Calculated properties

crystal, system, method, net spin on all the Ga atoms [electrons], net spin on all the Mn atoms [electrons], net spin on all the N atoms [electrons]
gallium(III) nitride, "manganese replacing gallium adjacent to a nitrogen vacancy (Mn(Ga)–V(N)), net charge 0, electron spin 5/2, roughly Cs local symmetry", PBEsol on HSE06 geometries, 0.24, 4.30, 0.46